Task: estimate the r2SCAN result for Mg14CoSn [P-6m2].
Answer: average Co Bader charge -3.92 e and average Sn Bader charge -2.97 e

Task: estimate the r2SCAN+rVV10 result for Rb2ScNpS4 [P2/m].
Answer: first-neighbor distance r(Sc–S) 2.63 Å, first-neighbor distance r(Np–S) 2.79 Å and first-neighbor distance r(Rb–S) 3.24 Å

Task: estimate the HSE06 with a spin-orbit shift result for MgAl2Se4 on Bi2Se3 (remark: unreliable, as it has next to no gap).
Answer: calculated energy gap of the bottom layer 0.792 eV and calculated energy gap of the top layer 2.101 eV

Task: estimate the r2SCAN result for BaIrGe2 [Cmcm].
Answer: magnitude of the Ir quadrupole coupling constant 317 MHz and highest-frequency Ir NQR line 165 MHz

Task: estimate the r2SCAN with HSE06 band edges result for substitutional W on the Ta site in NaTa3O8 [Ibam] (Wyckoff position 8j (0.24, 0.26, 0)).
Answer: (+/0) level relative to the valence band maximum 3.40 eV, (+/0) level's depth below the conduction band minimum 0.84 eV, (0/-) level relative to the valence band maximum 4.04 eV and (0/-) level's depth below the conduction band minimum 0.20 eV

Q: What does r2SCAN+rVV10 give for Y6CSe2 [P21/c]?
A: The magnetic moment per atom is 0.00 μB per atom.

Q: What does r2SCAN with spin–orbit coupling give for Sc2FeCo2 [Immm]?
A: The Fe orbital moment for magnetization along the c axis is 0.045 μB and the Fe orbital magnetic moment (spin quantization axis along b) is 0.051 μB.

Q: What does r2SCAN with spin–orbit coupling give for CrMn2Ir [P4/mmm]?
A: The magnetic anisotropy constant K is 0.22 MJ/m³ and the magnetic anisotropy energy (MAE) is 0.026 meV per magnetic atom.